Simulation summary

rev-vdW-DF2//r²SCAN+rVV10 predicts that the removal of one surface atom as HfF4(g) on restructured bare (001) surface of monoclinic HfO2 following uptake of 17.1 HF per nm² (cell area 1.05 nm²) (remark: not checked against measurements; a rebuilt layer, which a real surface needn't reach; an upper bound) has a removal energy (at the easiest site found, with any ligands taken from the surface) of 2.49 eV.
rev-vdW-DF2//r²SCAN+rVV10 gives the removal of one surface atom as AlF3(g) on F-adsorbed Al(110) (θ = 17.8 F/nm², initially adsorbate-free surface) (cell area 0.90 nm²) (remark: not checked against measurements; a rebuilt layer, which a real surface needn't reach; an upper bound) a removal energy (at the easiest site found, with any ligands taken from the surface) of 3.58 eV.
RPBE//r²SCAN+rVV10 gives the removal of one surface atom as Mo(g) on F-adsorbed Mo(100) (θ = 2.5 F/nm², initially adsorbate-free surface) (cell area 0.79 nm²) (remark: not checked against measurements; a rebuilt layer, which a real surface needn't reach; an upper bound; r2SCAN+rVV10's magnetism here may be an artefact) a removal energy (at the easiest site found, with any ligands taken from the surface) of 5.72 eV.
RPBE//r²SCAN+rVV10 predicts that the removal of one surface atom as NH3(g) on AlN(10-10), with one NH2 on each top Al and one H on each top N, after adsorbing 4.3 HF per nm² (cell area 0.93 nm²) (remark: not checked against measurements; an upper bound) has a removal energy (at the easiest site found, with any ligands taken from the surface) of 0.15 eV.
RPBE//r²SCAN+rVV10 predicts that the removal of one surface atom as InF3(g) on (111)-oriented bixbyite In2O3 fluorinated to 3.4 bridging F per nm² and then covered with 4.5 adsorbed HF per nm² (cell area 1.78 nm²) (remark: not checked against measurements; a rebuilt layer, which a real surface needn't reach; an upper bound) has a removal energy (at the easiest site found, with any ligands taken from the surface) of 1.55 eV.
RPBE//r²SCAN+rVV10 predicts that the removal of one surface atom as SiF(g) on Si0.5Ge0.5(100)-(2×1), with one H on each dimer atom, after replacing 0.8 H per nm² by F (1.23 nm² cell) (remark: not checked against measurements; an upper bound; one random arrangement of the alloy) has a removal energy (at the easiest site found, with any ligands taken from the surface) of 5.08 eV.
rev-vdW-DF2//r²SCAN+rVV10 gives the removal of one surface atom as H2O(g) on a-SiO2 (free OH termination) + 5.5 HCl(ads)/nm² in a rearranged geometry (cell area 1.45 nm²) (remark: not checked against measurements; a rebuilt layer, which a real surface needn't reach; an upper bound; one patch of a glass that a learned potential made) a removal energy (at the easiest site found, with any ligands taken from the surface) of 0.63 eV.
RPBE//r²SCAN+rVV10 predicts that the removal of one surface atom as CuO(g) on O-adsorbed Cu(100) (θ = 15.8 O/nm², initially adsorbate-free surface) (cell area 1.01 nm²) (remark: not checked against measurements; a rebuilt layer, which a real surface needn't reach; an upper bound; its electronic state is in doubt; r2SCAN+rVV10's magnetism here may be an artefact) has a removal energy (at the easiest site found, with any ligands taken from the surface) of 3.21 eV.